DFT results

| formula | symmetry | system | method | volume [Å³ per atom] |
|---|---|---|---|---|
| Mn4V3Si | R-3m | -1% uniaxial deformation along [1-100] | PBEsol | 11.2 |
| Al5InAs5Sb | Cm | -0.8% uniaxial deformation along [010] | PET-OMat-S (machine-learned potential) | 25.4 |